## HfMn<sub>4</sub>Zn (No. 216)
MACE-MPA-0 (machine-learned potential) results
polycrystalline shear modulus in the Voigt-Reuss-Hill approximation: 64.20 GPa
polycrystalline Young's modulus (Hill): 168.6 GPa
elastic stiffness coefficient c<sub>11</sub>: 223.2 GPa
elastic stiffness coefficient c<sub>12</sub>: 113.7 GPa
elastic stiffness coefficient c<sub>44</sub>: 71.45 GPa
highest zone-center phonon frequency of the computed cell: 237.9 cm⁻¹

## Pb5SSe2Te2 (R3m)
PET-MAD-S 1.6 (machine-learned potential) results
polycrystalline shear modulus in the Voigt-Reuss-Hill approximation: 22.25 GPa
polycrystalline Young's modulus (Hill): 57.26 GPa
Voigt-Reuss-Hill Poisson ratio ν<sub>VRH</sub>: 0.287
longitudinal wave speed c<sub>L</sub> in a polycrystal: 3.070 km s⁻¹
transverse sound velocity v<sub>t</sub> of the polycrystalline aggregate: 1.678 km s⁻¹
θ<sub>D</sub>^el: 177.1 K

## LaSeCl (No. 59)
DFT (LDA) results
remark: doubtful: the cell is unstable against strain in DFT
polycrystalline shear modulus in the Voigt-Reuss-Hill approximation: 12.84 GPa
polycrystalline Young's modulus (Hill): 35.75 GPa
Voigt-Reuss-Hill Poisson ratio ν<sub>VRH</sub>: 0.392

## RbN<sub>3</sub> (No. 166)
PET-OMAD-S (machine-learned potential) results
polycrystalline shear modulus in the Voigt-Reuss-Hill approximation: 4.34 GPa
polycrystalline Young's modulus (Hill): 11.92 GPa
elastic stiffness coefficient c<sub>11</sub>: 22.17 GPa
elastic stiffness coefficient c<sub>12</sub>: 7.29 GPa
elastic stiffness coefficient c<sub>13</sub>: 13.90 GPa
elastic stiffness coefficient c<sub>33</sub>: 36.89 GPa

## Sc<sub>2</sub>SSe<sub>2</sub> (No. 166)
PET-OMAD-S+D3(BJ) (machine-learned potential) results
polycrystalline shear modulus in the Voigt-Reuss-Hill approximation: 33.46 GPa
polycrystalline Young's modulus (Hill): 81.94 GPa
elastic stiffness coefficient c<sub>11</sub>: 115.3 GPa
elastic stiffness coefficient c<sub>12</sub>: 24.44 GPa
elastic stiffness coefficient c<sub>13</sub>: 22.39 GPa
elastic stiffness coefficient c<sub>33</sub>: 82.60 GPa

## RuNi<sub>3</sub>Si<sub>8</sub> (No. 221)
MACE-MPA-0 (machine-learned potential) results
polycrystalline shear modulus in the Voigt-Reuss-Hill approximation: 39.35 GPa
polycrystalline Young's modulus (Hill): 109.3 GPa
elastic stiffness coefficient c<sub>11</sub>: 199.8 GPa
elastic stiffness coefficient c<sub>12</sub>: 146.1 GPa
elastic stiffness coefficient c<sub>44</sub>: 50.80 GPa
Voigt-Reuss-Hill Poisson ratio ν<sub>VRH</sub>: 0.389

## K<sub>2</sub>PdH<sub>6</sub> (No. 225)
MACE-MPA-0 (machine-learned potential) results
polycrystalline shear modulus in the Voigt-Reuss-Hill approximation: 9.41 GPa
polycrystalline Young's modulus (Hill): 24.67 GPa
elastic stiffness coefficient c<sub>11</sub>: 35.05 GPa
elastic stiffness coefficient c<sub>12</sub>: 15.19 GPa
elastic stiffness coefficient c<sub>44</sub>: 9.07 GPa
Voigt-Reuss-Hill Poisson ratio ν<sub>VRH</sub>: 0.311

## V<sub>3</sub>Mn (No. 65)
PET-OMat-S (machine-learned potential) results
polycrystalline shear modulus in the Voigt-Reuss-Hill approximation: 54.76 GPa
polycrystalline Young's modulus (Hill): 150.0 GPa
Voigt-Reuss-Hill Poisson ratio ν<sub>VRH</sub>: 0.369
longitudinal wave speed c<sub>L</sub> in a polycrystal: 6.232 km s⁻¹
transverse sound velocity v<sub>t</sub> of the polycrystalline aggregate: 2.835 km s⁻¹
θ<sub>D</sub>^el: 408.3 K

## Y<sub>4</sub>GeO<sub>8</sub> (No. 12)
MACE-MPA-0 (machine-learned potential) results
polycrystalline shear modulus in the Voigt-Reuss-Hill approximation: 50.95 GPa
polycrystalline Young's modulus (Hill): 134.9 GPa
Voigt-Reuss-Hill Poisson ratio ν<sub>VRH</sub>: 0.324
longitudinal wave speed c<sub>L</sub> in a polycrystal: 6.307 km s⁻¹
transverse sound velocity v<sub>t</sub> of the polycrystalline aggregate: 3.217 km s⁻¹
θ<sub>D</sub>^el: 440.8 K

## BaAg<sub>2</sub>SnS<sub>2</sub>Se<sub>2</sub> (No. 5)
DFT-PBEsol results
polycrystalline shear modulus in the Voigt-Reuss-Hill approximation: 14.53 GPa
polycrystalline Young's modulus (Hill): 38.61 GPa
Voigt-Reuss-Hill Poisson ratio ν<sub>VRH</sub>: 0.329
longitudinal wave speed c<sub>L</sub> in a polycrystal: 3.189 km s⁻¹
transverse sound velocity v<sub>t</sub> of the polycrystalline aggregate: 1.610 km s⁻¹
θ<sub>D</sub>^el: 182.1 K

## Ca<sub>2</sub>Zr<sub>2</sub>PbGeO<sub>10</sub> (No. 1)
SevenNet-l3i5 (machine-learned potential) results
polycrystalline shear modulus in the Voigt-Reuss-Hill approximation: 45.43 GPa
polycrystalline Young's modulus (Hill): 118.8 GPa
highest zone-center phonon frequency of the computed cell: 762.2 cm⁻¹
Voigt-Reuss-Hill Poisson ratio ν<sub>VRH</sub>: 0.307
longitudinal wave speed c<sub>L</sub> in a polycrystal: 5.631 km s⁻¹
transverse sound velocity v<sub>t</sub> of the polycrystalline aggregate: 2.971 km s⁻¹

## Mg<sub>2</sub>GaSbN<sub>4</sub> (No. 31)
DFT-PBEsol results
polycrystalline shear modulus in the Voigt-Reuss-Hill approximation: 67.85 GPa
polycrystalline Young's modulus (Hill): 174.7 GPa
highest zone-center phonon frequency of the computed cell: 692.2 cm⁻¹
Voigt-Reuss-Hill Poisson ratio ν<sub>VRH</sub>: 0.288
longitudinal wave speed c<sub>L</sub> in a polycrystal: 6.901 km s⁻¹
transverse sound velocity v<sub>t</sub> of the polycrystalline aggregate: 3.768 km s⁻¹

## Ca<sub>2</sub>AlGaO<sub>5</sub> (No. 8)
DFT-PBEsol results
polycrystalline shear modulus in the Voigt-Reuss-Hill approximation: 64.21 GPa
polycrystalline Young's modulus (Hill): 166.4 GPa
highest zone-center phonon frequency of the computed cell: 783.3 cm⁻¹
E<sub>mix</sub> (ref. Ca<sub>2</sub>Al<sub>2</sub>O<sub>5</sub> and Ca<sub>2</sub>Ga<sub>2</sub>O<sub>5</sub>, both Fmmm): 1.213 meV atom⁻¹
Voigt-Reuss-Hill Poisson ratio ν<sub>VRH</sub>: 0.296
longitudinal wave speed c<sub>L</sub> in a polycrystal: 7.399 km s⁻¹

## Hf<sub>2</sub>SiP<sub>3</sub> (No. 115)
MACE-MPA-0 (machine-learned potential) results
polycrystalline shear modulus in the Voigt-Reuss-Hill approximation: 84.38 GPa
polycrystalline Young's modulus (Hill): 212.3 GPa
elastic stiffness coefficient c<sub>11</sub>: 257.4 GPa
elastic stiffness coefficient c<sub>12</sub>: 98.79 GPa
elastic stiffness coefficient c<sub>13</sub>: 88.33 GPa
elastic stiffness coefficient c<sub>33</sub>: 252.0 GPa

## NiAu<sub>2</sub>Zn (No. 47)
MACE-MPA-0 (machine-learned potential) results
polycrystalline shear modulus in the Voigt-Reuss-Hill approximation: 29.89 GPa
polycrystalline Young's modulus (Hill): 83.35 GPa
Voigt-Reuss-Hill Poisson ratio ν<sub>VRH</sub>: 0.394
longitudinal wave speed c<sub>L</sub> in a polycrystal: 3.479 km s⁻¹
transverse sound velocity v<sub>t</sub> of the polycrystalline aggregate: 1.455 km s⁻¹
θ<sub>D</sub>^el: 197.7 K

## BaMg4Ge2Si (P4/mmm)
PET-MAD-S 1.6 (machine-learned potential) results
polycrystalline shear modulus in the Voigt-Reuss-Hill approximation: 40.32 GPa
polycrystalline Young's modulus (Hill): 95.64 GPa
elastic stiffness coefficient c<sub>11</sub>: 107.1 GPa
elastic stiffness coefficient c<sub>12</sub>: 21.12 GPa
elastic stiffness coefficient c<sub>13</sub>: 27.14 GPa
elastic stiffness coefficient c<sub>33</sub>: 92.32 GPa